KAlSn₅ (space group P1), temperature: 300; r2SCAN+rVV10; lattice thermal conductivity in its best direction at 300 K by the Boltzmann equation in r2SCAN 0.84 W/(m K); mean lattice thermal conductivity with one isotope of each element at 300 K by the Boltzmann equation in r2SCAN 0.73 W/(m K); share of the heat-carrying phonons' scattering that is by four-phonon collisions at 300 K by the Boltzmann equation in r2SCAN 32.0 %; free path beyond which half of the heat is carried at 300 K by the Boltzmann equation in r2SCAN 11.5 nm; lattice thermal conductivity along a at 300 K by the Boltzmann equation in r2SCAN 0.70 W/(m K); lattice thermal conductivity along b at 300 K by the Boltzmann equation in r2SCAN 0.75 W/(m K)
RbGa₅SnP₆ (space group P3m1); HSE06; volume 22.7 Å³/atom
Ba₂MoO₅ (space group Pna2₁); r²SCAN; largest coupling of a longitudinal thickness vibration 18.7 %; largest longitudinal piezoelectric strain coefficient 27.7 pC/N; largest longitudinal piezoelectric stress coefficient 2.67 C/m²; largest transverse coefficient e31,f of a clamped film 1.16 C/m²; largest longitudinal piezoelectric voltage coefficient 78.4 mV m/N; largest harvesting figure e31,f²/ε 5.1 GPa
VO₂F (space group Pmmn); HSE06; calculated band gap 3.26 eV